Calculations on a Ga atom (bonded to 4 O; 3.46 Å from the defect) at an O vacancy holding two H (charge +2; as one H on metal and a hydroxyl; the missing O was bonded to 2 In and 2 Zn; nearest metals Zn at 1.9 Å, Zn at 2.0 Å, In at 2.3 Å, In at 2.7 Å and Ga at 3.5 Å) in amorphous InGaZnO4 of low density (5.24 g/cm³) with LAK on r²SCAN geometries (remark: such values missed their lab check; a learned potential made the glass) yield a ⁷¹Ga C_Q of 16.7 MHz.